Simulation summary

- Al2B2P3Sb(11-20) surface (space group R3m), 7.3 Å film: HLE17 VBM depth below vacuum 6.21 eV
- alpha-TiO: r2SCAN meta-GGA (remark: doubtful: the average over energy may be far from the value at the Fermi level itself, and can even change the other way) DOS near E_F (about ±0.4 eV) 0.381 states/eV per atom
- GeCu2O4 (space group C2/c), Sn substituting for Ge, 1 in 4: HSE06 hybrid DFT calculated largest E_g near the Fermi energy 3.142 eV, calculated gap between the highest occupied and lowest unoccupied levels 3.142 eV, net magnetic moment of the simulation cell (spin only) 0.000 μB, largest single-site spin moment (m_max) 0.766 μB
- AgBrCl (space group Cm), 2D slab, 1 layer: DFT-LDA DOS near E_F (about ±0.2 eV) 0.983 states/eV per atom
- Ti8In(100) surface (space group I4/mmm), 4.4 Å film: GGA-PBEsol work function 3.59 eV
- BaPt3Cu2 (space group P6/mmm): optB88-vdW DOS near E_F (about ±0.4 eV) 0.534 states/eV per atom
- LaNbPO (space group P4/nmm): SevenNet-l3i5 (machine-learned potential) (remark: without LO-TO splitting) maximum zone-center phonon frequency (no LO-TO splitting) 412 cm⁻¹
- RbO2(010) surface (space group C2/c), 6.8 Å film: GGA-PBEsol calculated band gap E_g 0.00 eV
- VMoCu10 (space group C2/m): GGA-PBEsol DOS near E_F (about ±0.4 eV) 0.784 states/eV per atom, spin polarization near the Fermi level 14.17 %, largest single-site spin moment (m_max) 1.737 μB
- Ga2GeSe (space group I-42d): mBEEF hole eff. mass (directional harmonic avg.) 0.158 m0
- CsKMgPb (space group Ama2), barium dopant on a potassium site, 1 in 8: DFT-LDA (remark: doubtful: it includes the strain energy of another functional's geometry) ΔE_sub -0.34 eV
- ordered Sc0.8Ga0.2N(010) surface (space group Immm), 8.9 Å film: HSE06 hybrid DFT VBM depth below vacuum 4.35 eV